Computed values

Mg2Zn3S4Te (R3m), (11-20) surface, 3.9 Å film by HSE06 -> mean nearest-neighbour (NN) spacing 2.346 angstrom, extent of the slab's atomic coordinates along the surface normal 2.937 angstrom, minimum nearest-neighbour distance 2.231 angstrom
tetragonal ordered MgSe0.5Te0.5 (P4/mmm, #123), (110) surface, 14.3 Å film by HSE06 -> mean nearest-neighbour (NN) spacing 2.765 angstrom, extent of the slab's atomic coordinates along the surface normal 12.12 angstrom, minimum nearest-neighbour distance 2.587 angstrom
orthorhombic Pd2Ni3GeSi3 (Amm2, #38), (010) surface, 16.1 Å film by PBEsol -> mean nearest-neighbour (NN) spacing 2.366 angstrom, extent of the slab's atomic coordinates along the surface normal 15.10 angstrom, minimum nearest-neighbour distance 2.236 angstrom
Ag2ZrCl6 (R-3), (0001) surface, 5.8 Å film by HSE06 -> mean nearest-neighbour (NN) spacing 2.530 angstrom, extent of the slab's atomic coordinates along the surface normal 2.854 angstrom, minimum nearest-neighbour distance 2.480 angstrom
orthorhombic RuNi4 (Immm, #71), (010) surface, 3.5 Å film by PBEsol -> mean nearest-neighbour (NN) spacing 2.395 angstrom, extent of the slab's atomic coordinates along the surface normal 1.781 angstrom, minimum nearest-neighbour distance 2.382 angstrom
tetragonal Fe2PtNi (I4/mmm, #139), (100) surface, 5.5 Å film by r2SCAN -> mean nearest-neighbour (NN) spacing 2.576 angstrom, extent of the slab's atomic coordinates along the surface normal 3.667 angstrom, minimum nearest-neighbour distance 2.549 angstrom
tetragonal La5Cu4Zn (P4/mmm, #123), (110) surface, 10.2 Å film by r2SCAN -> mean nearest-neighbour (NN) spacing 2.943 angstrom, extent of the slab's atomic coordinates along the surface normal 8.019 angstrom, minimum nearest-neighbour distance 2.905 angstrom
LaHfNbN3 (P21/m), (100) surface, 16.7 Å film by r2SCAN -> mean nearest-neighbour (NN) spacing 2.212 angstrom, extent of the slab's atomic coordinates along the surface normal 15.39 angstrom, minimum nearest-neighbour distance 2.064 angstrom
orthorhombic PdZn5 (Amm2, #38), (110) surface, 4.6 Å film by PBEsol -> mean nearest-neighbour (NN) spacing 2.527 angstrom, extent of the slab's atomic coordinates along the surface normal 3.478 angstrom, minimum nearest-neighbour distance 2.496 angstrom
tetragonal AgIn8 (I4/mmm, #139), (100) surface, 9.8 Å film by r2SCAN -> mean nearest-neighbour (NN) spacing 3.060 angstrom, extent of the slab's atomic coordinates along the surface normal 8.040 angstrom, minimum nearest-neighbour distance 2.996 angstrom
ScPd4Au5 (P-1), (001) surface, 6.1 Å film by r2SCAN -> mean nearest-neighbour (NN) spacing 2.714 angstrom, extent of the slab's atomic coordinates along the surface normal 4.820 angstrom, minimum nearest-neighbour distance 2.638 angstrom
Mg5Zn4 (I4/mmm), (100) surface, 17.5 Å film by r2SCAN -> mean nearest-neighbour (NN) spacing 2.766 angstrom, extent of the slab's atomic coordinates along the surface normal 16.48 angstrom, minimum nearest-neighbour distance 2.581 angstrom